Sb–Se–S glass (29 at.% Sb, 33 at.% Se and 38 at.% S) by r2SCAN+rVV10 (remark: a learned potential made the glass) → formation energy per atom (E_form) -0.0971 eV/atom
Ga–As–S glass (9 at.% Ga, 46 at.% As and 45 at.% S) by r2SCAN+D3 (remark: a learned potential made the glass) → formation energy per atom (ΔEf) -0.150 eV/atom
amorphous As27Ge18Si13S37.4Se4.6 by r2SCAN+D3 (remark: a learned potential made the glass) → formation energy per atom (ΔEf) -0.240 eV/atom
silicon magnesium tantalum oxynitride glass (Si0.69Mg0.19Ta0.12O1.36N0.34) by r2SCAN (remark: a learned potential made the glass) → formation energy per atom (ΔEf) -2.481 eV/atom
Si0.36Mg0.25Y0.24La0.15Ox glass by r2SCAN (remark: a learned potential made the glass) → formation energy per atom (ΔEf) -3.283 eV/atom
amorphous Ge30Si10S37.2Se22.8 by r2SCAN+D3 (remark: a learned potential made the glass) → formation energy per atom (ΔEf) -0.314 eV/atom
silicon strontium tantalum oxynitride glass (Si0.39Sr0.39Ta0.22O1.188N0.355) by r2SCAN (remark: a learned potential made the glass) → formation energy per atom (ΔEf) -2.647 eV/atom
Al0.5Ta0.37Si0.13Ox glass by r2SCAN (remark: a learned potential made the glass) → formation energy per atom (ΔEf) -3.015 eV/atom